Formula & Space group & Method & Remark & E_f [eV/atom] \\
\hline
ScRhZn3Cd & No. 160 & GGA-PBEsol & - & -0.36 \\
GaIn2B2N5 & No. 8 & MACE-MPA-0 (machine-learned potential) & - & -0.21 \\
NbAuAg & No. 67 & optB88-vdW & doubtful: it includes the strain energy of another functional's geometry & -0.10 \\
Ru2Al3 & No. 139 & SevenNet-l3i5 (machine-learned potential) & - & -0.72 \\
CdPtH6 & No. 148 & mBEEF & - & 0.08 \\
HfPtS3Se & No. 8 & optB88-vdW & - & -1.04 \\
TiNb2Ir9 & No. 164 & PET-OMAD-S (machine-learned potential) & - & -0.65 \\
Ti3ZnCu2Ga6 & No. 12 & GGA-PBEsol & - & -0.43 \\